{"compound": "K6TcP4", "space_group": "P6_3mc", "method": "r2SCAN+rVV10", "resistivity times mean free path along worst axis [×10⁻¹⁶ Ω m²]": 202, "spin polarisation of current [%]": 100}
{"compound": "Ta5Ir4Pd", "space_group": "P4/mmm", "method": "r²SCAN", "resistivity times mean free path along worst axis [×10⁻¹⁶ Ω m²]": 12.9}
{"compound": "Ba6Sb2I3Br", "space_group": "C2/m", "method": "r2SCAN+rVV10", "resistivity times mean free path along worst axis [×10⁻¹⁶ Ω m²]": 42.3}
{"compound": "Ba2Ir5B4", "space_group": "Fmmm", "method": "r²SCAN", "resistivity times mean free path along worst axis [×10⁻¹⁶ Ω m²]": 24.7}
{"compound": "ZrPt3", "space_group": "P6_3/mmc", "method": "r²SCAN", "resistivity times mean free path along worst axis [×10⁻¹⁶ Ω m²]": 64.2}
{"compound": "Ca2Ag2Al3", "space_group": "C2/m", "method": "r²SCAN", "resistivity times mean free path along worst axis [×10⁻¹⁶ Ω m²]": 19.3}
{"compound": "Ti6InBi", "space_group": "Amm2", "method": "r²SCAN", "resistivity times mean free path along worst axis [×10⁻¹⁶ Ω m²]": 51.4}
{"compound": "Pd8Cu", "space_group": "I4/mmm", "method": "r²SCAN", "resistivity times mean free path along worst axis [×10⁻¹⁶ Ω m²]": 6.57, "spin polarisation of current [%]": 1}
{"compound": "Ca3Np2PuN6", "space_group": "C2/m", "method": "r²SCAN", "resistivity times mean free path along worst axis [×10⁻¹⁶ Ω m²]": 218, "spin polarisation of current [%]": 100}
{"compound": "TaNiSe2", "space_group": "P2_1/c", "method": "r2SCAN+rVV10", "resistivity times mean free path along worst axis [×10⁻¹⁶ Ω m²]": 105}
{"compound": "Zr2Fe2Rh2GaAl", "space_group": "P-4m2", "method": "r²SCAN", "resistivity times mean free path along worst axis [×10⁻¹⁶ Ω m²]": 25.6}
{"compound": "Nb3VS8", "space_group": "R-3m", "method": "r2SCAN+rVV10", "resistivity times mean free path along worst axis [×10⁻¹⁶ Ω m²]": 286}
{"compound": "Ag5TeO5", "space_group": "C2/m", "method": "r²SCAN", "resistivity times mean free path along worst axis [×10⁻¹⁶ Ω m²]": 510}
{"compound": "La3ZnGa3Ge2", "space_group": "P-62m", "method": "r²SCAN", "resistivity times mean free path along worst axis [×10⁻¹⁶ Ω m²]": 53.0}
{"compound": "Ba3AlSb2O9", "space_group": "P-3m1", "method": "r²SCAN", "resistivity times mean free path along worst axis [×10⁻¹⁶ Ω m²]": 261}
{"compound": "Sc6ZrSn", "space_group": "P4/mmm", "method": "r²SCAN", "resistivity times mean free path along worst axis [×10⁻¹⁶ Ω m²]": 42.6}